Simulation summary

According to DFT (r2SCAN), a Zn atom (with a share of the trapped electrons; neighbours O at 1.96 and 2.02 Å; H at 1.84 Å; nearest metal Ga at 2.46 Å; 1.58 Å from the defect) at an O vacancy holding one H (charge -1; as H on metal; the missing O was bonded to 1 In, 2 Ga and 1 Zn; nearest metals Zn at 1.6 Å, Ga at 2.0 Å, Ga at 2.1 Å, In at 2.5 Å and Ga at 2.9 Å) in amorphous indium gallium zinc oxide with an atomic ratio of In:Ga:Zn = 2:3:1 (remark: such values missed their lab check; a learned potential made the glass; it may ionize in a larger cell; metals trap two of the electrons, and in HSE06 such forms are almost never as stable as charge +1) has a C_Q (e²qQ/h) of ⁶⁷Zn of 20.6 MHz and an EFG asymmetry parameter η of 0.71.
According to HSE06 on r2SCAN geometries, a Zn atom (neighbours O at 1.98, 1.99 and 2.01 Å; H at 1.76 Å; nearest metal Zn at 2.96 Å; 1.76 Å from the defect) at an O vacancy holding two H (charge +2; as one H on metal and a hydroxyl; the missing O was bonded to 1 In and 3 Zn; nearest metals Zn at 1.9 Å, Zn at 2.0 Å, In at 2.2 Å, Zn at 2.2 Å and Zn at 2.8 Å) in In-Zn-O in the amorphous phase (In:Zn at. ratio 1:2) (remark: such values missed their lab check; a learned potential made the glass) has a C_Q (e²qQ/h) of ⁶⁷Zn of -17.4 MHz and an EFG asymmetry parameter η of 0.67.
According to HSE06 on r2SCAN geometries, a Zn atom (neighbours O at 1.75 and 1.76 Å; nearest metal Zn at 2.78 Å; 2.42 Å from the defect) at an O vacancy (charge +2; the missing O was bonded to 4 Zn; nearest metals Zn at 2.3 Å, Zn at 2.4 Å, Zn at 2.6 Å, Zn at 3.3 Å and Zn at 3.4 Å) in Ga-Zn-O in the amorphous phase (Ga:Zn at. ratio 1:5) (remark: such values missed their lab check; a learned potential made the glass) has a C_Q (e²qQ/h) of ⁶⁷Zn of -68.4 MHz and an EFG asymmetry parameter η of 0.09.
According to HSE06 on r2SCAN geometries, a Zn atom (bonded to 4 O; 3.57 Å from the defect) at an O vacancy holding one H (charge +1; as H on metal; the missing O was bonded to 3 Ga; nearest metals Ga at 1.8 Å, Ga at 1.9 Å, Ga at 2.5 Å, Zn at 3.4 Å and Zn at 3.6 Å) in Ga-Zn-O in the amorphous phase (Ga:Zn at. ratio 1:2) (remark: such values missed their lab check; a learned potential made the glass; includes a lasting rearrangement of the glass) has a C_Q (e²qQ/h) of ⁶⁷Zn of 26.5 MHz.
According to DFT (r2SCAN), a Zn atom (bonded to 4 O; 3.55 Å from the defect) at interstitial H (charge +1; as a hydroxyl; nearest metals Zn at 2.3 Å, Zn at 2.3 Å, Ga at 2.4 Å, Zn at 2.5 Å and Ga at 3.0 Å) in Ga-Zn-O in the amorphous phase (Ga:Zn at. ratio 1:1) (remark: such values missed their lab check; a learned potential made the glass) has a C_Q (e²qQ/h) of ⁶⁷Zn of 39.1 MHz and an EFG asymmetry parameter η of 0.20.
According to HSE06 on r2SCAN geometries, a Zn atom (bonded to 4 O at 1.96 to 2.15 Å) in In-Zn-O in the amorphous phase (In:Zn at. ratio 1:3) (defect-free quenched configuration #6) (remark: such values missed their lab check; a learned potential made the glass) has a C_Q (e²qQ/h) of ⁶⁷Zn of 38.1 MHz.
At the LAK on r2SCAN geometries level, a Zn atom (bonded to 4 O; 3.95 Å from the defect) at an O vacancy (charge 0; the missing O was bonded to 1 In and 3 Zn; nearest metals Zn at 1.3 Å, Zn at 1.5 Å, Zn at 2.1 Å, In at 2.6 Å and In at 3.4 Å) in In-Zn-O in the amorphous phase (In:Zn at. ratio 1:5) (remark: such values missed their lab check; a learned potential made the glass; includes a lasting rearrangement of the glass) shows a C_Q (e²qQ/h) of ⁶⁷Zn of 24.7 MHz.
At the LAK on r2SCAN geometries level, a Zn atom (bonded to 4 O; 3.72 Å from the defect) at an O vacancy holding one H (charge +1; as H on metal; the missing O was bonded to 2 In and 2 Zn; nearest metals Zn at 2.0 Å, In at 2.1 Å, In at 2.4 Å, Zn at 2.5 Å and Zn at 3.5 Å) in amorphous In-Ga-Zn oxide (In:Ga:Zn = 2:1:3) (remark: such values missed their lab check; a learned potential made the glass) shows a C_Q (e²qQ/h) of ⁶⁷Zn of 19.5 MHz.
According to LAK on r2SCAN geometries, a Zn atom (bonded to 4 O; 2.72 Å from the defect) at interstitial H (charge +1; as a hydroxyl; nearest metals Ga at 2.4 Å, Ga at 2.5 Å, Zn at 2.6 Å, Zn at 2.7 Å and Ga at 2.9 Å) in amorphous indium gallium zinc oxide with an atomic ratio of In:Ga:Zn = 1:3:6 (remark: such values missed their lab check; a learned potential made the glass) has a C_Q (e²qQ/h) of ⁶⁷Zn of -14.4 MHz.
At the HSE06 on r2SCAN geometries level, a Zn atom (bonded to 4 O at 1.89 to 2.08 Å) in In-Zn-O in the amorphous phase (In:Zn at. ratio 1:1) (defect-free quenched configuration #5) (remark: such values missed their lab check; a learned potential made the glass) shows a C_Q (e²qQ/h) of ⁶⁷Zn of -28.6 MHz.
According to DFT (r2SCAN), a Zn atom (bonded to 5 O; to 4 O without the defect; 3.20 Å from the defect) at interstitial H (charge -1; as H on metal; nearest metals Ga at 1.6 Å, Ga at 2.7 Å, Zn at 2.8 Å, Zn at 3.0 Å and Ga at 3.0 Å) in Ga-Zn-O in the amorphous phase (Ga:Zn at. ratio 2:1) (remark: such values missed their lab check; a learned potential made the glass; usually not the lowest form at this charge; includes a lasting rearrangement of the glass; the sign means little, as η is near 1) has a C_Q (e²qQ/h) of ⁶⁷Zn of 9.5 MHz and an EFG asymmetry parameter η of 0.90.
At the HSE06 on r2SCAN geometries level, a Zn atom (bonded to 4 O; to 5 O without the defect; 2.92 Å from the defect) at an O vacancy (charge +2; the missing O was bonded to 2 In and 1 Ga; nearest metals Ga at 2.1 Å, In at 2.4 Å, In at 2.4 Å, Zn at 2.9 Å and In at 3.5 Å) in amorphous indium gallium zinc oxide with an atomic ratio of In:Ga:Zn = 10:1:1 (remark: such values missed their lab check; a learned potential made the glass) shows a C_Q (e²qQ/h) of ⁶⁷Zn of 17.5 MHz.
According to LAK on r2SCAN geometries, a Zn atom (bonded to 4 O and 1 H; to 4 O without the defect; 1.73 Å from the defect) at an O vacancy holding one H (charge -1; as H on metal; the missing O was bonded to 2 In and 2 Zn; nearest metals In at 1.6 Å, In at 2.0 Å, Zn at 2.1 Å, Zn at 3.2 Å and Zn at 3.5 Å) in amorphous indium gallium zinc oxide with an atomic ratio of In:Ga:Zn = 5:1:3 (remark: such values missed their lab check; a learned potential made the glass; metals trap two of the electrons, and in HSE06 such forms are almost never as stable as charge +1) has a C_Q (e²qQ/h) of ⁶⁷Zn of 22.0 MHz.